DFT results

We ran r2SCAN+rVV10 on a shorted capacitor of wurtzite Zn0.67Mg0.33O (0001) between Al-ended RhAl(001) electrodes (8 cation planes thick, ordered alloy with zigzag chains of the rarer cation, CsCl-type RhAl strained to fit the film, single domain, at the interface that the polarization points away from) (remark: not checked against measurements; the electrode is strained by up to 5.8%; an interface reacted) and found that its areal density of contacts from the film's Mg to the electrode's Al is 6.1 per nm², its shortest length of contacts from the film's Mg to the electrode's Al is 3.01 Å and its mean length of contacts from the film's Mg to the electrode's Al is 3.06 Å.